Crystal	Space group	Functional	Calculated band gap [eV]
Am3O3S	R-3	HSE06	0.35